Computed values

| formula | symmetry | case | method | result | observed |
|---|---|---|---|---|---|
| half-Heusler LiMgBi | No. 216 | - | DFT (PBEsol) | lattice constant a 6.753 Å | a = 6.74 Å (C1_b (half-Heusler)) |
| t-zirconium dioxide(100) surface | - | t_film = 7.2 Å | DFT (PBEsol) | electron affinity 2.46 eV | ZrO2 (phase not stated): electron affinity = 2.5 eV |
| MgZnO2 | R-3m | (11-20) surface, 7.6 Å film | DFT (PBE) | calculated bandgap 0.83 eV | Mg0.5Zn0.5O (alloy): band gap = 4.5 eV (film) |
| Ge2 Si2 Ti1 Zr1 | No. 22 | neutral Ge-on-Ti antisite defect, vs. pure elements, 36 atoms/cell | DFT (PBE) | formation energy 3.63 eV | - |
| Mg3 O5 Zn2(100) surface | No. 12 | t_film = 17.5 Å | rigid-ion Morse (force field) | γ_surf 2.78 J/m² | - |
| Au2InGa2 | P63/mmc | Cd substituting for Ga, 25% Cd | r2SCAN meta-GGA | lattice constant a 4.269 Å; unit-cell parameter c 13.27 Å; mean distance between the dopant and its 7 nearest neighbours 2.847 Å; relative change in volume per atom 3.600 % | - |
| Al1 As3 Ga1 In1 | - | thin (11-20)-oriented layer, ~8 Å thick, indexed on the ordered crystal's axes, outermost As replaced by P | DFT (PBE) | ionization energy 5.06 eV | - |
| magnesium telluride | - | thin (11-20)-oriented layer, about 9 Å thick, with sulfur in place of the outermost tellurium | LAK | ionization energy 6.40 eV | - |